Calculated properties

## gaseous BS, name: boron monosulfide
ωB97X-D3(BJ) results
boron–sulfur distance: 1.605 angstrom